Calculated properties

formula	case	theory	remark	quadrupole coupling C_Q of ⁶⁷Zn [MHz]
low-density a-InGaZnO4 (ρ = 5.24 g/cm³)	Zn atom (bonded to 4 O; 3.74 Å from the defect) at interstitial H (charge -1; as a hydroxyl; nearest metals Ga at 2.4 Å, Zn at 2.5 Å, Ga at 3.1 Å, Ga at 3.6 Å and Zn at 3.6 Å)	HSE06 on r²SCAN geometries	such values missed their lab check; a learned potential made the glass; it may ionize in a larger cell; metals trap two of the electrons, and in HSE06 such forms are almost never as stable as charge +1; includes a lasting rearrangement of the glass	34.3
amorphous gallium zinc oxide with an atomic Ga:Zn ratio of 1:2	Zn atom (bonded to 5 O at 1.99 to 2.13 Å), defect-free, quenched sample 1	r²SCAN with semicore states	such values missed their lab check; a learned potential made the glass	14.6
amorphous In-Ga-Zn-O (In:Ga:Zn = 2:2:1)	Zn atom (bonded to 4 O at 1.94 to 2.07 Å), defect-free, quenched sample 4	r²SCAN with semicore states	such values missed their lab check; a learned potential made the glass	15.0
amorphous In-Ga-Zn-O (In:Ga:Zn = 4:2:3)	Zn atom (bonded to 4 O; to 5 O without the defect; 2.34 Å from the defect) at an O vacancy (charge +2; the missing O was bonded to 1 In, 1 Ga and 2 Zn; nearest metals Zn at 2.3 Å, Zn at 2.3 Å, Ga at 2.9 Å, Ga at 3.2 Å and In at 3.7 Å)	HSE06 on r²SCAN geometries	such values missed their lab check; a learned potential made the glass; includes a lasting rearrangement of the glass	33.6
amorphous In-Ga-Zn-O (In:Ga:Zn = 1:1:2)	Zn atom (bonded to 3 O and 1 H; to 4 O without the defect; 1.77 Å from the defect) at an O vacancy holding one H (charge +1; as H on metal; the missing O was bonded to 1 In, 1 Ga and 2 Zn; nearest metals Zn at 2.0 Å, Zn at 2.0 Å, In at 2.2 Å, Ga at 2.5 Å and Zn at 3.4 Å)	HSE06 on r²SCAN geometries	such values missed their lab check; a learned potential made the glass	-24.5
amorphous In-Ga-Zn-O (In:Ga:Zn = 5:1:6)	Zn atom (bonded to 4 O; 3.36 Å from the defect) at interstitial H (charge +1; as a hydroxyl; nearest metals Zn at 2.6 Å, Zn at 2.6 Å, In at 2.6 Å, Zn at 2.8 Å and Zn at 2.8 Å)	LAK on r²SCAN geometries	such values missed their lab check; a learned potential made the glass; includes a lasting rearrangement of the glass	-14.2
amorphous In-Ga-Zn-O (In:Ga:Zn = 3:1:2)	Zn atom (bonded to 4 O; 3.55 Å from the defect) at interstitial H (charge -1; as H on metal; nearest metals Ga at 1.6 Å, Zn at 2.1 Å, In at 3.1 Å, Zn at 3.2 Å and In at 3.3 Å)	LAK on r²SCAN geometries	such values missed their lab check; a learned potential made the glass; usually not the lowest form at this charge; includes a lasting rearrangement of the glass	35.6
amorphous In-Ga-Zn-O (In:Ga:Zn = 1:1:4)	Zn atom (bonded to 4 O; 2.64 Å from the defect) at interstitial H (charge +1; as a hydroxyl; nearest metals Zn at 2.3 Å, Zn at 2.4 Å, Zn at 2.4 Å, In at 2.5 Å and Zn at 2.6 Å)	HSE06 on r²SCAN geometries	such values missed their lab check; a learned potential made the glass; includes a lasting rearrangement of the glass	27.9
amorphous In-Ga-Zn oxide (In:Ga:Zn = 2:1:2)	Zn atom (bonded to 4 O; 3.72 Å from the defect) at an O vacancy holding two H (charge 0; as two H on metals; the missing O was bonded to 2 In and 2 Zn; nearest metals In at 2.2 Å, In at 2.2 Å, Zn at 2.6 Å, Zn at 3.1 Å and In at 3.7 Å)	HSE06 on r²SCAN geometries	such values missed their lab check; a learned potential made the glass	34.7
amorphous In-Ga-Zn-O (In:Ga:Zn = 5:1:3)	Zn atom (bonded to 5 O; 3.82 Å from the defect) at an O vacancy holding two H (charge +2; as one H on metal and a hydroxyl; the missing O was bonded to 3 In and 1 Ga; nearest metals Ga at 1.8 Å, In at 2.3 Å, In at 2.3 Å, In at 2.3 Å and In at 3.5 Å)	LAK on r²SCAN geometries	such values missed their lab check; a learned potential made the glass	-6.8
amorphous indium zinc oxide with an atomic In:Zn ratio of 1:3	Zn atom (bonded to 4 O at 1.89 to 2.19 Å), defect-free, quenched sample 2	r²SCAN with semicore states	such values missed their lab check; a learned potential made the glass	29.3
amorphous gallium zinc oxide with an atomic Ga:Zn ratio of 1:5	Zn atom (bonded to 4 O; 3.84 Å from the defect) at an O vacancy (charge +2; the missing O was bonded to 1 Ga and 2 Zn; nearest metals Zn at 2.0 Å, Ga at 2.0 Å, Zn at 2.5 Å, Zn at 3.2 Å and Ga at 3.2 Å)	HSE06 on r²SCAN geometries	such values missed their lab check; a learned potential made the glass	-7.9